Calculated properties

Task: estimate the LDA (VWN) result for the (111) surface of Au in Fm-3m (9.5 Å film).
Answer: electronic DOS in a window of about ±0.2 eV centered on the Fermi energy 0.317 states/eV per atom

Task: estimate the GGA-PBE result for the (001) surface of CeFeNiSi in Cmcm (4.0 Å film) (remark: doubtful).
Answer: electronic DOS in a window of about ±0.2 eV centered on the Fermi energy 1.207 states/eV per atom and spin polarization around the Fermi energy -32.85 %

Task: estimate the GGA-PBE result for Ag2CuAl in I-4m2.
Answer: electronic DOS in a window of about ±0.2 eV centered on the Fermi energy 0.310 states/eV per atom and average vF 10.17 10⁵ m/s

Q: What does PW91 give for CsCl-type OsHf?
A: The electronic DOS in a window of about ±0.2 eV centered on the Fermi energy is 0.147 states/eV per atom.

Task: estimate the RPBE result for a sheet of FePTe3 in C2/m (1 layer) (remark: doubtful).
Answer: electronic DOS in a window of about ±0.2 eV centered on the Fermi energy 0.724 states/eV per atom

Q: What does GGA-PBEsol give for the (10-10) surface of trigonal Ti₂NCl in P-3m1, no. 164 (10.5 Å film)?
A: The electronic DOS in a window of about ±0.2 eV centered on the Fermi energy is 0.544 states/eV per atom.

Task: estimate the r²SCAN result for a film with its surfaces parallel to the (110) planes of Al (about 10 Å thick, with Cu for the outermost Al).
Answer: electronic DOS in a window of about ±0.2 eV centered on the Fermi energy 0.305 states/eV per atom

Task: estimate the LDA result for the (100) surface of monoclinic CoHgPd₂O₄ in C2/m, no. 12 (5.9 Å film).
Answer: electronic DOS in a window of about ±0.2 eV centered on the Fermi energy 0.452 states/eV per atom

Q: What does r²SCAN give for the (110) surface of L21 Rh₂MnGe (8.5 Å film)?
A: The electronic DOS in a window of about ±0.2 eV centered on the Fermi energy is 0.464 states/eV per atom, the spin polarization around the Fermi energy is 12.97 % and the maximum local spin moment is 4.141 Bohr magnetons.

Q: What does GGA-PBE give for tetragonal Ru₂CrZr in P4/mmm, no. 123?
A: The electronic DOS in a window of about ±0.2 eV centered on the Fermi energy is 1.044 states/eV per atom, the average vF is 2.445 10⁵ m/s, the spin polarization around the Fermi energy is 72.61 % and the maximum local spin moment is 2.307 Bohr magnetons.

Task: estimate the r2SCAN+rVV10 result for the (010) surface of orthorhombic Cu₂GeSe₃ (5.9 Å film).
Answer: electronic DOS in a window of about ±0.2 eV centered on the Fermi energy 0.202 states/eV per atom

Task: estimate the GGA-PBE result for monoclinic Ni₂Mo₂W in C2/m, no. 12.
Answer: electronic DOS in a window of about ±0.2 eV centered on the Fermi energy 0.683 states/eV per atom